DFT results

Within r2SCAN, WNbAl<sub>10</sub> [P312] (remark: doubtful) is found to have a density of states within about 0.4 eV of the Fermi level of 0.266 states/eV per atom.
Within AM05, IrPtCo<sub>2</sub>Cu<sub>2</sub> [P3m1] is found to have a density of states within about 0.4 eV of the Fermi level of 0.981 states/eV per atom, a spin polarisation near the Fermi level of -46.60 % and a largest spin moment on one atom of 1.824 μB.